compound; case; method; result
third transition state in the aqueous cleavage of the Si-Sb bond of SiH2(OH)-SbH2 (a cluster model of antimony-doped silicon) by F⁻; "3 further explicit waters, etchant at 1 mol/L, associative path; at this point: H transfer"; B3LYP-D4/C-PCM; "Si-Sb distance (bond to the leaving group) 4.335 Å; magnitude of the imaginary frequency 1245 cm-1"
the first transition state in the aqueous cleavage of the Si-Sb bond of SiH2(OH)-SbH2 (a cluster model of antimony-doped silicon) by HF; "3 further explicit waters, etchant at 1 mol/L, associative path; at this point: Si-F forms and 2 H transfers"; B3LYP-D4/C-PCM; "Si-Sb distance (bond to the leaving group) 2.621 Å; magnitude of the imaginary frequency 533 cm-1; Si-F distance (forming bond) 1.927 Å; angle between the forming bond and the bond to the leaving group 85 degrees"